Calculated properties

Cs₂BaCd₂O₄ (C2/m), (010) slab, 7.9 Å film; r2SCAN+rVV10 (remark: doubtful: it includes the strain energy of another functional's geometry); surface energy γ: 0.59 J m⁻²
Ca₂Hf₃O₈ (C2/m), (110) slab, 10.9 Å film; DFT (PBEsol); surface energy γ: 1.18 J m⁻²
Zr₅Ru₄Ni (P4/mmm), (110) slab, 9.1 Å film; HISS (remark: doubtful: it includes the strain energy of another functional's geometry); surface energy γ: 2.30 J m⁻²
AgSn (I4/m), (110) surface, 7.5 Å film; HSE06 hybrid DFT (remark: doubtful: it includes the strain energy of another functional's geometry); surface energy γ: 0.40 J m⁻²
ordered Rb₂S₀.₅Se₀.₅ (R-3m), (11-20) slab, 11.0 Å film; LAK (remark: doubtful: it includes the strain energy of another functional's geometry); surface energy γ: 0.27 J m⁻²
Y₅PtZn₄ (P4/mmm), (110) slab, 7.5 Å film; PET-OMAD-S (machine-learned potential); surface energy γ: 1.05 J m⁻²
cadmium metastannate (R3c), (11-20) slab, 8.3 Å film; HISS+SOC (remark: doubtful: it includes the strain energy of another functional's geometry); surface energy γ: 1.36 J m⁻²
TiIrPdCu (F-43m), (110) slab, 10.7 Å film; r2SCAN+SOC (remark: doubtful: it includes the strain energy of another functional's geometry); surface energy γ: 2.07 J m⁻²
Zr₂VN₂ (C2/m), (110) slab, 8.2 Å film; DFT (PBEsol); surface energy γ: 2.82 J m⁻²
Ni₃InAl₂ (P4/mmm), (110) slab, 8.3 Å film; r2SCAN meta-GGA; surface energy γ: 1.45 J m⁻²
MgNi₆In₅ (C2/m), (100) slab, 6.5 Å film; DFT (PBEsol); surface energy γ: 1.15 J m⁻²
Ca₃Mg₄ (P6₃/m), (0001) slab, 5.4 Å film; MEAM (force field); surface energy γ: 0.44 J m⁻²